Computed values

* HfCo2Zn (P4/mmm): DFT (r2SCAN) (remark: With all its spins parallel, the crystal lies 14 meV per spin above this order in r2SCAN, which is far less than in the model. So its spins don't follow the model, and none of these values can be relied on) mean local plus induced spin moment per Co atom 0.60 Bohr magnetons
* Ti3Si (Pmmn): DFT (r2SCAN) imaginary dielectric function ε2 (interband only) at 0.5 eV 79, imaginary dielectric function ε2 (interband only) at 0.75 eV 50, imaginary dielectric function ε2 (interband only) at 1 eV 36, imaginary dielectric function ε2 (interband only) at 1.25 eV 32, imaginary dielectric function ε2 (interband only) at 1.5 eV 28, imaginary dielectric function ε2 (interband only) at 2 eV 24
* C9H7CrNO3 (P-1): r2SCAN+rVV10 ⟨q_Bader⟩(N) -1.28 e, ⟨q_Bader⟩(H) 0.21 e, ⟨q_Bader⟩(Cr) 1.19 e, ⟨q_Bader⟩(C) 0.27 e, ⟨q_Bader⟩(O) -1.25 e
* NaTlF4 (P4/mmm): DFT (r2SCAN) r2SCAN band gap before spin-orbit correction 2.66 eV
* Dy3FeGaSe7 (P6_3): DFT (r2SCAN) total magnetization excluding 4f moments 0.00 μB per formula unit
* BaRhGa (P2_13): DFT (r2SCAN) ⟨q_Bader⟩(Ba) 1.20 e, ⟨q_Bader⟩(Rh) -1.17 e, ⟨q_Bader⟩(Ga) -0.04 e
* C35H24N2O14Rh2 (P-1): r2SCAN+rVV10 shifted to the HSE06 gap static index of refraction (electronic only) 1.80, ion-clamped dielectric constant 3.24, 589 nm refractive index 1.89, birefringence in the long-wavelength limit 0.272, Δn(589 nm) 0.391, Abbe number Vd 6.9
* Tl2PdI2Br4 (C2/m): r2SCAN+rVV10 distance between the nearest palladium and bromine atoms 2.49 angstrom, distance between the nearest palladium and iodine atoms 2.70 angstrom, distance between the nearest thallium and bromine atoms 3.40 angstrom
* CaRuPdSi2 (I-4m2): DFT (r2SCAN) occupation n_4d per Ru atom 7.6, barycentre of the filled part of the Ru 4d band referenced to the Fermi energy -2.64 eV, occupation n_4d per Pd atom 9.2, barycentre of the filled part of the Pd 4d band referenced to the Fermi energy -4.46 eV, occupation n_3p per Si atom 3.0, barycentre of the filled part of the Si 3p band referenced to the Fermi energy -3.70 eV
* V8Cr2Mn (C2/m): DFT (r2SCAN) DOS at EF 1.05 per eV per atom
* In15Bi4Sb (P4/mmm): r2SCAN+rVV10 Drude plasma frequency 7.15 eV, rms electron group velocity at EF 10.6 ×10⁵ m/s, ρλ 11.0 ×10⁻¹⁶ Ω m², smallest principal plasma frequency 6.36 eV, Drude plasma energy (maximum over directions) 7.51 eV, product of bulk resistivity and mean free path (ρ0λ) along the optimal axis 10.1 ×10⁻¹⁶ Ω m²
* Na3Y2ScTe6 (C2/m): r2SCAN+rVV10 mh* (∥ a) 0.35 m0, hole eff. mass (b direction) 0.36 m0, hole effective mass mh* normal to the (001) plane 2.6 m0
* VCoPd6 (P4/mmm): DFT (r2SCAN) mean Bader atomic volume of vanadium 9.9 Å3, mean Bader atomic volume of cobalt 11.3 Å3, mean Bader atomic volume of palladium 15.6 Å3
* C15H16O2S2 (P-1): hybrid DFT (HSE06) calculated smallest direct band-gap energy Eg,dir 4.19 eV, calculated energy gap including spin-orbit interaction 4.13 eV
* ScTi2Te4 (C2/m): DFT (r2SCAN) mean local plus induced spin moment per Ti atom 1.37 Bohr magnetons
* C18H20N8O2Pt (P-1): hybrid DFT (HSE06) calculated smallest direct band-gap energy Eg,dir 3.97 eV, calculated energy gap including spin-orbit interaction 3.54 eV, calculated spin-orbit-corrected direct band-gap energy 3.76 eV
* K3PaNb2O9 (P-3m1): DFT (r2SCAN) occupation n_3p per K atom 6.0, VBM-referenced center of mass of the occupied K 3p partial DOS -11.44 eV, occupation n_6d per Pa atom 1.7, VBM-referenced center of mass of the occupied Pa 6d partial DOS -2.89 eV, occupation n_5f per Pa atom 1.5, VBM-referenced center of mass of the occupied Pa 5f partial DOS -1.74 eV
* Y2Rh2Sn3 (C2/m): DFT (r2SCAN) N(EF) with SOC 0.57 per eV per atom
* C6H4B2O4 (Pbca): r2SCAN+rVV10 energy separation between the two highest valence bands 0.00 eV
* KMgAuSe2 (Cmme): hybrid DFT (HSE06) calculated bandgap energy 2.85 eV
* Hf2NiN (Cmcm): DFT (r2SCAN) electric field gradient Vzz at Ni -8.49 ×10²¹ V/m², nickel electric field gradient (EFG) asymmetry parameter 0.67, unsigned quadrupole coupling constant (QCC) of Ni 33.2 MHz, max. NQR freq. (Ni) 17.8 MHz, electric field gradient Vzz at N -2.55 ×10²¹ V/m², nitrogen electric field gradient (EFG) asymmetry parameter 0.12
* BaRhPd2In4 (R-3m): DFT (r2SCAN) bulk modulus 66 GPa
* SrAuSi3 (I4mm): DFT (r2SCAN) ⟨q_Bader⟩(Sr) 1.41 e, ⟨q_Bader⟩(Au) -1.35 e, ⟨q_Bader⟩(Si) -0.02 e
* Ni2ZrSi (P6_3/mmc): hybrid DFT (HSE06) calculated bandgap energy 0.00 eV